When the (001) surface of ErBi₂O₄Br (P4/mmm, No. 123) (terminated by a half layer of Br, with Bi beneath) is calculated with r2SCAN meta-GGA, the surface energy is 0.36 J/m2. When the (100) surface of NaPTeO₅ (P1̄, No. 2) (TeO₂-terminated, with O beneath) is calculated with r2SCAN meta-GGA, the surface energy is 0.37 J/m2.